Calculations on AlCo4W (P-3m1, trigonal) with HSE06 yield a computed band gap of 0.00 eV.

With r2SCAN+rVV10, we obtain for Ni2ZrSi2 (I4/mmm, tetragonal) a computed band gap of 0.00 eV.

With r2SCAN, we obtain for ZnHgGeTe4 (C2) a computed band gap of 0.55 eV.

With sX-LDA, we obtain for CuMgP (P4/nmm, tetragonal) (remark: doubtful: the gap is so narrow that the bands may be crossed or inverted) a computed band gap of 0.12 eV.